First-principles data

Formula  System  Functional  Remark  Initial-state O 1s binding-energy shift (relative to its element's mean in the defect-free film) [eV]  Initial-state O 1s binding-energy shift (relative to the same atom without the defect) [eV]
amorphous InGaZnO4  O atom (bonded to 3 In and 1 Ga; 3.58 Å from the defect) at an O vacancy holding one H (charge -1; as H on metal; the missing O was bonded to 3 In and 1 Ga; nearest metals In at 2.1 Å, In at 2.3 Å, Ga at 2.4 Å, In at 2.6 Å and Ga at 3.7 Å)  DFT (r2SCAN)  not checked against measurements; a learned potential made the glass; metals trap two of the electrons, and in HSE06 such forms are almost never as stable as charge +1; without the cell's charged background, about 0.2 eV higher per unit of positive charge; with the core hole its sign may differ  0.18  -0.19
a-InGaZnO (In:Ga:Zn = 5:1:6)  O atom (bonded to 1 In and 2 Zn; 3.20 Å from the defect) at interstitial H (charge -1; as a hydroxyl; nearest metals Zn at 2.4 Å, Ga at 2.5 Å, Zn at 2.6 Å, In at 2.8 Å and In at 3.0 Å)  DFT (r2SCAN)  not checked against measurements; a learned potential made the glass; it may ionize in a larger cell; metals trap two of the electrons, and in HSE06 such forms are almost never as stable as charge +1; without the cell's charged background, about 0.2 eV higher per unit of positive charge; with the core hole its sign may differ  -0.23  -0.10
amorphous In-Ga-Zn oxide (In:Ga:Zn = 2:1:1)  O atom (bonded to 3 In; to 4 In without the defect; 2.53 Å from the defect) at interstitial H (charge -1; as a hydroxyl; nearest metals Ga at 2.5 Å, Ga at 2.6 Å, In at 2.7 Å, In at 2.7 Å and In at 2.8 Å)  DFT (r2SCAN)  not checked against measurements; a learned potential made the glass; metals trap two of the electrons, and in HSE06 such forms are almost never as stable as charge +1; includes a lasting rearrangement of the glass; without the cell's charged background, about 0.2 eV higher per unit of positive charge; with the core hole its sign may differ  -0.32  -0.08
a-InGaZnO (In:Ga:Zn = 3:1:2)  O atom (bonded to 1 In and 2 Ga; 3.47 Å from the defect) at an O vacancy (charge +2; the missing O was bonded to 2 In and 1 Zn; nearest metals Zn at 2.0 Å, In at 2.3 Å, In at 2.6 Å, Ga at 3.2 Å and Zn at 3.3 Å)  DFT (r2SCAN)  not checked against measurements; a learned potential made the glass; without the cell's charged background, about 0.2 eV higher per unit of positive charge; with the core hole its sign may differ  0.52  0.05